Computed values

r2SCAN+rVV10 predicts that BaH$_{4}$Se$_{3}$ (Pmc2$_{1}$) has a net spin moment of 0.00 μB per atom. DFT-r2SCAN predicts that NiRbH$_{3}$ (P6$_{3}$/mmc) has a shear modulus of 17 GPa and a Young's modulus of 44 GPa. DFT-r2SCAN predicts that AlPtTi (P6$_{3}$/mmc) has a shear modulus of 59 GPa and a Young's modulus of 158 GPa. r2SCAN+U gives CoZnBaF$_{7}$ (P2$_{1}$/c) a maximum local moment m$_{max}$ of 3.09 μB, a μ_0M_s of 0.00 T and a FM stabilisation energy against the most favourable competing order of -2 meV per magnetic atom.